{"compound": "tetragonal FeLaSi", "space_group": "P4/nmm, #129", "system": "(100) facet, 10.1 Å thick film", "method": "vdW-DF-C09", "remark": "doubtful: it includes the strain energy of another functional's geometry", "γ_surf [J m⁻²]": 1.82}
{"compound": "rhombohedral B2NP", "space_group": "R3m, #160", "system": "(11-20) facet, 5.8 Å thick film", "method": "rVV10", "remark": "doubtful: it includes the strain energy of another functional's geometry", "γ_surf [J m⁻²]": 0.01}